Crystal  Case  Theory  Remark  Result
amorphous Ge44S32Te24  -  r²SCAN with HSE06's shift  a learned potential made the glass; this method failed a lab check: Tauc gap, between like materials  computed band gap energy by the Tauc method 0.842 eV
amorphous Ti61Ge22Nb17 oxide  -  r²SCAN+rVV10  a learned potential made the glass  electronic dielectric constant ε_el 4.70; static relative permittivity 19.8
amorphous Na2O-Al2O3-SiO2-MgO (molar ratio 25.2:23:29.6:22.2)  -  r²SCAN+rVV10  a learned potential made the glass  mean Born effective charge (BEC) on aluminum atoms 2.47 e; mean Born effective charge (BEC) on magnesium atoms 1.90 e; mean Born effective charge (BEC) on sodium atoms 1.06 e; mean Born effective charge (BEC) on oxygen atoms -1.67 e; mean Born effective charge (BEC) on silicon atoms 2.88 e
amorphous O66.67Ti33.33  point defect Ce_Ti  HSE  this method failed its lab check; a learned potential made the glass  site-to-site standard deviation of the ε(+1/0) transition level relative to the valence band maximum 0.16 eV; site-to-site standard deviation of the ε(0/-1) transition level relative to the valence band maximum 0.21 eV